Simulation summary

Bi2Pd6Sn (space group I4mm, No. 107) was studied in r2SCAN, where its optical reflectivity R at 450 nm equals 61 %, its optical reflectivity R at 550 nm equals 66 %, its optical reflectivity R at 633 nm equals 67 % and its optical reflectivity R at 650 nm equals 67 %.
Cs2RbTl2Br7 (space group I4/mmm) was studied in r2SCAN+rVV10, where its optical reflectivity R at 450 nm equals 9 %, its optical reflectivity R at 550 nm equals 13 %, its optical reflectivity R at 633 nm equals 10 % and its optical reflectivity R at 650 nm equals 9 %.
Within r2SCAN, Ru3V4W (space group Pmmm, No. 47) is found to have an optical reflectivity R at 450 nm of 63 %, an optical reflectivity R at 550 nm of 61 %, an optical reflectivity R at 633 nm of 61 % and an optical reflectivity R at 650 nm of 62 %.
ScZrRhZn (space group P4mm) was studied in r2SCAN, where its optical reflectivity R at 450 nm equals 46 %, its optical reflectivity R at 550 nm equals 54 %, its optical reflectivity R at 633 nm equals 56 % and its optical reflectivity R at 650 nm equals 56 %.
Ti4Ni3Rh (space group R-3m) was studied in r2SCAN, where its optical reflectivity R at 450 nm equals 51 %, its optical reflectivity R at 550 nm equals 41 %, its optical reflectivity R at 633 nm equals 37 % and its optical reflectivity R at 650 nm equals 38 %.
Within r2SCAN, Al3Si2Y2 (space group C2/m, No. 12) is found to have an optical reflectivity R at 450 nm of 58 %, an optical reflectivity R at 550 nm of 57 %, an optical reflectivity R at 633 nm of 57 % and an optical reflectivity R at 650 nm of 57 %.
Within r2SCAN, Cu3ScZn9 (space group C2/m, No. 12) is found to have an optical reflectivity R at 450 nm of 54 %, an optical reflectivity R at 550 nm of 55 %, an optical reflectivity R at 633 nm of 65 % and an optical reflectivity R at 650 nm of 67 %.
Al2AuBaGe (space group I4mm, No. 107) was studied in r2SCAN, where its optical reflectivity R at 450 nm equals 56 %, its optical reflectivity R at 550 nm equals 54 %, its optical reflectivity R at 633 nm equals 49 % and its optical reflectivity R at 650 nm equals 47 %.
Au2BiSb (space group Pmmn, No. 59) was studied in r2SCAN+rVV10, where its optical reflectivity R at 450 nm equals 57 %, its optical reflectivity R at 550 nm equals 61 %, its optical reflectivity R at 633 nm equals 66 % and its optical reflectivity R at 650 nm equals 66 %.
BaSiSnZn2 (space group I4mm, No. 107) was studied in r2SCAN, where its optical reflectivity R at 450 nm equals 58 %, its optical reflectivity R at 550 nm equals 52 %, its optical reflectivity R at 633 nm equals 52 % and its optical reflectivity R at 650 nm equals 52 %.
TcZr3 (space group Immm, No. 71) was studied in r2SCAN, where its optical reflectivity R at 450 nm equals 56 %, its optical reflectivity R at 550 nm equals 53 %, its optical reflectivity R at 633 nm equals 54 % and its optical reflectivity R at 650 nm equals 54 %.
Within r2SCAN, LaMg2In2 (space group I4/mmm) is found to have an optical reflectivity R at 450 nm of 54 %, an optical reflectivity R at 550 nm of 57 %, an optical reflectivity R at 633 nm of 57 % and an optical reflectivity R at 650 nm of 57 %.